Simulation summary

monoclinic zirconium nickel sulfide Zr₄Ni₂S [C2/m]; DFT-r2SCAN; reflectance (450 nm) 46 %; reflectance (550 nm) 51 %; reflectance (633 nm) 55 %; reflectance (650 nm) 56 %